4H-silicon carbide, Si vacancy adjacent to F on the C site, 4H polytype, charge 0, spin 1/2, on the hexagonal site of C and the quasi-cubic site of Si, about C1 symmetry, nucleus: C with 4 Si at 1.87 to 1.90 Å, 2.93 Å from the atom with the most spin / PBEsol on HSE06 geometries / A_iso(¹³C) 12.4 MHz / anisotropic ¹³C HFC A_aniso (A∥ = A_iso + 2A_aniso) 2.84 MHz / net spin within the atom's Voronoi cell 0.027 electrons